DFT results

compound & symmetry & theory & spectral reflectance R(λ) at 450 nm [%] & spectral reflectance R(λ) at 550 nm [%] & spectral reflectance R(λ) at 633 nm [%] & spectral reflectance R(λ) at 650 nm [%] \\
\hline
Ta2MnRu & P4/mmm & r²SCAN & 57 & 56 & 54 & 53 \\
tetragonal ScTi$_{2}$Ni$_{2}$ & P4/mbm, #127 & r²SCAN & 48 & 51 & 53 & 54 \\
tetragonal Na$_{3}$Hg$_{2}$ & P4$_{2}$/mnm, #136 & r²SCAN & 66 & 75 & 82 & 82 \\
cubic ScNiCuIn & F$\bar{4}$3m, #216 & r²SCAN & 35 & 46 & 61 & 61 \\
monoclinic Ti$_{2}$Mo & C2/m, #12 & r²SCAN & 53 & 52 & 56 & 57 \\
cubic ScVZn$_{4}$ & F$\bar{4}$3m, #216 & r²SCAN & 56 & 57 & 54 & 53 \\
orthorhombic HfNiCu & Cmmm, #65 & r²SCAN & 49 & 45 & 45 & 45 \\
tetragonal LaScB$_{12}$ & P4/mmm, #123 & r²SCAN & 34 & 25 & 15 & 14 \\
PdPtZn3Sn2 & P63/mmc & r²SCAN & 59 & 59 & 62 & 63 \\
orthorhombic TbPdAs & Pnma, #62 & r²SCAN & 45 & 47 & 47 & 47 \\
monoclinic Y$_{2}$Ag$_{2}$Al$_{3}$ & C2/m, #12 & r²SCAN & 50 & 51 & 55 & 56 \\
trigonal Hf$_{2}$Ni$_{3}$AuAl$_{2}$ & P3m1, #156 & r²SCAN & 45 & 44 & 37 & 36 \\
Pd2ZnIn2 & P-3m1 & r²SCAN & 54 & 50 & 47 & 46 \\
tetragonal Sc$_{2}$CoZn & P4/mmm, #123 & r²SCAN & 42 & 45 & 43 & 43 \\
orthorhombic Ba$_{3}$PdAg & Cmcm, #63 & r²SCAN & 31 & 47 & 48 & 49 \\
trigonal SrMgPd$_{2}$Zn$_{2}$ & P$\bar{3}$m1, #164 & r²SCAN & 53 & 79 & 80 & 79 \\